Calculated properties

compound & symmetry & case & measured & theory & remark & result \\
\hline
Cu$_{2}$MgBaP$_{2}$ & P-3m1 & - & - & GGA-PBEsol & - & electronic density of states near the Fermi level (within about 0.2 eV) 0.108 states/eV per atom \\
Al$_{5}$Co$_{4}$Ru & P4/mmm & - & - & GGA-PBEsol & - & formation energy -0.62 eV/atom \\
RhBiF$_{6}$ & R-3 & - & - & GGA-PBEsol & - & formation energy -1.95 eV/atom \\
ordered ZrCuAgIn$_{0.5}$Al$_{0.5}$ & P-4m2 & - & - & GGA-PBEsol & - & C33 150.7 GPa; C44 63.62 GPa; isotropic Poisson ratio (VRH) 0.367; polycrystalline P-wave velocity 4.681 km/s; transverse acoustic velocity v$_{T}$ in polycrystalline form 2.143 km/s; Debye temperature from elastic constants 280.5 K \\
ordered AgI$_{0.75}$Cl$_{0.25}$ & Pm-3m & - & - & GGA-PBEsol & - & density 6.940 g cm⁻³; mean nearest-neighbour distance 2.938 angstrom; lattice parameter a 5.875 angstrom; mean Cl–neighbor distance (6 nearest neighbors) 2.938 angstrom; mean I–neighbor distance (6 nearest neighbors) 2.938 angstrom \\
ordered In$_{0.5}$Ga$_{0.5}$P & P3m1 & - & In0.5Ga0.5P (alloy, F-43m): electron mobility 3000 cm²/(V s) (2e+15 carriers per cm³, 300 K, undoped, n-type), hole mobility 40 cm²/(V s) (1e+18 carriers per cm³, 300 K, p-type, Zn-doped) & PBEsol on HSE06 bands + spin-orbit coupling & - & electron mobility (directional average, 300 K) 2306 cm2/V·s; in-plane (basal) electron mobility at room temperature 2533 cm2/V·s; electron mobility along the c axis at room temperature 1852 cm2/V·s; hole mobility μ$_{h}$ at room temperature (averaged over directions) 175.8 cm2/V·s; basal-plane hole mobility at room temperature 208.1 cm2/V·s; hole mobility parallel to c at room temperature 111.0 cm2/V·s \\
Au$_{2}$MoTi$_{5}$ & P-4m2 & - & - & r²SCAN & - & resistivity ρ at 300 K 54.2 μΩ-cm \\
Fr2RbK3H6 & Cm & - & - & HSE & - & calculated energy band gap 3.31 eV \\
NiAlP & P4/nmm & - & - & GGA-PBEsol & - & cell volume per atom 13.0 Å³/atom \\
ordered TiZrGe$_{0.5}$Si$_{0.5}$ & P4mm & - & - & LAK & doubtful: it includes the strain energy of another functional's geometry & formation energy -0.35 eV/atom \\
Ti3Mg2 & R-3m & - & - & GGA-PBEsol & - & electronic density of states near the Fermi level (within about 0.2 eV) 1.285 states/eV per atom; electron spin polarization in an energy window around E$_{F}$ -1.33 %; C11 128.8 GPa; C12 59.34 GPa; C13 47.73 GPa; C33 138.2 GPa \\
PdSn$_{3}$Ba & I4mm & - & - & PET-OMat-S (machine-learned potential) & - & cell volume per atom 28.0 Å³/atom \\
SnMg$_{4}$Se$_{2}$Te$_{3}$ & R3m & (0001) biaxial strain, ε = +1% & - & r²SCAN & - & ΔE vs. the undeformed cell 1.575 meV atom⁻¹; mean in-plane stress (negative in compression) 0.988 GPa \\
Cu$_{8}$Ir & I4/mmm & +1.5% uniaxial strain parallel to [110] & - & LDA & - & electronic density of states near the Fermi level (within about 0.2 eV) 0.463 states/eV per atom; ΔE vs. the undeformed cell 0.827 meV atom⁻¹; longitudinal stress in uniaxial tension (+) or compression (−) 1.470 GPa \\
layered CoLiO2 & R-3m & - & a = 2.815, c = 14.05 Å (hexagonal, ordered rocksalt, 298 K), density 5.1 g/cm³ & r²SCAN & - & lattice parameter a 2.809 angstrom; c-axis lattice parameter 13.94 angstrom; density 5.117 g cm⁻³; mean nearest-neighbour distance 1.956 angstrom; smallest first-neighbour distance of cobalt 1.914 angstrom; maximum first-shell bond length around cobalt 1.914 angstrom \\
ordered Si$_{0.5}$Ge$_{0.5}$O$_{2}$ & Cc & - & - & GGA-PBEsol & - & static relative permittivity 4.6 \\
IrRuTiMg & F-43m & (111) biaxial strain, ε = +2% & - & r²SCAN & - & lattice parameter a 6.198 angstrom; density 10.20 g cm⁻³; mean nearest-neighbour distance 2.612 angstrom; smallest first-neighbour distance of titanium 2.600 angstrom; maximum first-shell bond length around titanium 2.711 angstrom; lattice strain Δd/d$_{0}$ of the (111) planes -1.627 % \\
Ga3NAs2 & P3m1 & at 1.5 GPa & - & r²SCAN & - & electronic density of states near the Fermi level (within about 0.2 eV) 0.079 states/eV per atom \\
Cd2Be2STe3 & P3m1 & - & - & r²SCAN & - & hole conductivity effective mass (directional harmonic mean) 0.344 m_e \\
AuAgN$_{4}$Te$_{2}$ & P-1 & - & - & rVV10 & doubtful: the cell and its end members may not have kept one structure & ΔE$_{mix}$ vs. P-1 AuN$_{2}$Te and P-1 AgN$_{2}$Te 14.67 meV atom⁻¹ \\
V2Tl & I4/mmm & - & - & rSCAN & - & formation energy 0.24 eV/atom \\
Sn$_{3}$TiS$_{6}$Se$_{2}$ & C2/m & - & - & GGA-PBEsol & - & lowest optical phonon frequency at Γ (imaginary shown as negative) -73.93 1/cm \\
ordered Hg$_{0.4}$Zn$_{0.6}$S$_{0.4}$Te$_{0.6}$ & R3m & - & - & SG4 & - & cell volume per atom 26.7 Å³/atom \\
B1 InAs & - & (001) biaxial strain, ε = +2% & - & GFN1-xTB (tight binding) & - & ΔE vs. the undeformed cell 13.39 meV atom⁻¹; mean in-plane stress (negative in compression) 5.055 GPa \\